Computed values

interstitial F in a heterostructure of monoclinic HfO2(010) between TiN(001) electrodes carrying 3.7 extra O per square nanometre (2.3 Å inside the electrode from interface 1, 9.4×10¹³ per cm²) was studied in r2SCAN (remark: one site in one model; the defect moves or rebonds away from this site), where its shortest bond distance from the F atom, to a neighboring Ti equals 2.170 Å and its Q_Bader(F) equals -0.88 e.

A Ga–Ga defect pair (Ga_{As}–Ga_{As}) in GaAs (charge -1, spin 1/2, about C1 symmetry, nucleus: As with 4 Ga at 2.44 to 2.47 Å, 3.93 Å from the atom with the most spin) was studied in HSE06 (remark: sensitive to the k-mesh; the isotropic part lacks core polarization; in a test radical the isotropic part was over 25% off the all-electron value), where its arsenic-75 hyperfine tensor eigenvalue with the smallest absolute value equals 25.8 MHz, its intermediate-magnitude principal value of the ⁷⁵As hyperfine tensor equals 29.7 MHz and its arsenic-75 hyperfine tensor eigenvalue with the largest absolute value equals 110 MHz.

Within r2SCAN on r2SCAN+rVV10 geometries, a surface O atom (bonded to Zn, and to Si of the adsorbate; accepting an H bond from O; 0.1 Å below the adsorbate-free surface's top heavy atom) beside the adsorbed product of the step O-H* + SiH(NMe2)3 → O-SiH(NMe2)2* + HNMe2 on hydroxylated wurtzite ZnO(10-10), with 3.0 terminal OH, 3.0 bridging OH and 3.0 H2O per nm² (coverage 0.75 per nm²) (remark: the product may have lower forms) is found to have a ground-state QTAIM charge of O of -1.50 e and a QTAIM charge of O in the presence of the core hole, including the hole's charge of -0.88 e.

Interstitial W in monoclinic HfO2 (P21/c) (net spin 0 μB at charge +2 and 1 μB at charge +1) was studied in HISS (remark: such values missed their lab check), where its Eem^vert (e⁻ capture, initial q = +2) equals 0.51 eV and its E_abs for electron photoemission to the conduction band from q = +1 (vertical) equals 3.34 eV.

the fourth intermediate in the aqueous cleavage of the Si-N bond of Si(SiH3)2(NH2)-NHSiH3 (a cluster model of silicon-rich nitride) by HF2⁻ (3 further explicit waters, etchant at 1 mol/L, associative path; at this point: adduct) was studied in B3LYP-D4/C-PCM, where its Si-N bond distance (bond to the leaving group) equals 2.098 Å.

Within r2SCAN + transition-state theory with a kT/h prefactor, a normal near-interface Hf-O bond in the o-Hf0.5Zr0.5O2(100) on a-Al2O3 system (0.0 Å into the amorphous Al2O3 from interface 1, total charge 0, reaction: among the atoms of Hf-O + H2O, a step that breaks Al-O, Al-O, Al-O and O-H and forms Zr-O, Hf-O, Al-O, Al-O, Al-O and O-H) (remark: one path at one site in one model; a more direct path may be much lower; not checked against measurements) is found to have a lg(kf/s⁻¹), ZPE-corrected, at 125 °C of -1.3, a lg(kf/s⁻¹), ZPE-corrected, at 400 °C of 4.8, a log10 of the ZPE-corrected reverse rate constant in s⁻¹ at 125 °C of -0.4 and a log10 of the ZPE-corrected reverse rate constant in s⁻¹ at 400 °C of 5.2.

An Al atom (bonded to 3 C, and to N of the surface) of intact adsorbed AlMe3 on non-crystalline Si3N4 with 4.3 F and 4.3 NH terminations per nm² (coverage 0.86 per nm²) was studied in r2SCAN ΔSCF on r2SCAN+rVV10 geometries (remark: not checked against measurements; one small patch, and a learned potential made the glass; the surface is metastable, as it has a lower form), where its core-level shift (CLS) of Al 2p3/2 relative to aluminum coordinated to 3 C in the free AlMe3 molecule equals -2.59 eV, its ΔBE_initial(Al 2p3/2) vs. Al bonded to 3 C in gas-phase AlMe3 equals -1.34 eV and its final-state term of the Al 2p3/2 CLS (total minus initial-state part) relative to Al bonded to 3 C in gaseous AlMe3 equals -1.25 eV.

Within B3LYP-D4/C-PCM with no outer waters, [Cd(C3H2O4)(OH)(H2O)3]⁻ in aqueous solution (distorted trigonal bipyramidal, singlet, ligand bound by 1 carboxyl O; ligand, in any protonation state: malonate) is found to have a d(O–H) of the most positively charged hydrogen of 0.969 Å, a zero-point energy of 366.1 kJ/mol and a ligancy of Cd of 5.

Within ωB97X-D3(BJ), the ligand-exchange pathway from WHCl4 + SiH4 to WH2Cl3 + SiH3Cl in the gas phase (remark: a structure keeps a stray imaginary mode) is found to have a length of the newly formed W–H bond in the first product of 1.67 Å, a Mayer bond order between the newly bonded W and H atoms in the first product of 0.92 and a Hirshfeld stockholder charge on the first product's tungsten atom of 0.44 e.

In substituting for Al near the a-Al2O3/a-In3GaZn2O8 interface (2.0 Å into the amorphous Al2O3 from interface 2, at a site bonded to 4 O) was studied in HISS (remark: one site in one model; shallow levels aren't counted), where its stable charge state across the a-In3GaZn2O8 band gap equals 0.00 e.

A C-site vacancy next to Si-site vanadium in 4H-SiC (P6_3mc, #186) (4H polytype, charge +2, spin 1/2, on the hexagonal site of C and the quasi-cubic site of Si, about Cs symmetry, nucleus: V with 3 C at 1.93 to 2.06 Å, part of the defect and with the most spin) was studied in r2SCAN on HSE06 geometries (remark: transition-metal guests' couplings missed their lab check; the orbital term is left out, and may be large), where its isotropic hyperfine constant a_iso of vanadium-51 equals 1.57 MHz and its ⁵¹V anisotropic hyperfine coupling constant b (A∥ = A_iso + 2b) equals -68.3 MHz.

an In dangling bond (backed by two P and one O) near the interface of HfO2 on In-terminated InP(001) (0.9 Å into the InP from interface 2, the lower cation-terminated (001) face of InP against HfO2, total charge 0, reaction: among the atoms of In• + HCl, a step that breaks Cl-H and forms In-H and In-Cl) was studied in r2SCAN (remark: one path at one site in one model; a more direct path may be much lower; an end point may not be fully relaxed; the path dips below its end; the reactants have a lower arrangement; only H's modes are counted, with one too many at the saddle; not checked against measurements), where its zero-point energy correction to the forward activation energy, with hydrogen equals -0.008 eV, its zero-point energy correction to the forward activation energy, with deuterium equals -0.006 eV, its zero-point shift of the backward barrier, protium equals 0.049 eV, its ΔE_ZPE,rev (D) equals 0.034 eV, its zero-point energy of the products minus that of the reactants, with hydrogen equals -0.057 eV and its change in reaction energy due to zero-point energy, deuterated equals -0.040 eV.